{"compound": "m-ZrO2", "system": "ruthenium dopant on a zirconium site (Ru_Zr), charge -1, spin 1/2, about C1 symmetry, nucleus: Zr with 7 O at 2.05 to 2.29 Å, 3.33 Å from the atom with the most spin", "method": "DD-PBE0 on HSE06 geometries", "remark": "hardly checked against measurements for such a metal; the isotropic part lacks core polarization", "axial hyperfine parameter b of ⁹¹Zr (defined by A∥ = a + 2b) [MHz]": -0.73}
{"compound": "germanium (space group Fd-3m) substitutionally doped with sulfur to 3.4×10²⁰ atoms/cm³ (0.781 atomic percent)", "system": "periodic array of neutral dopants, at the undoped r2SCAN lattice", "method": "r2SCAN", "remark": "not checked against measurements", "calculated change in Eg due only to the lattice strain from the dopants [eV]": -0.009}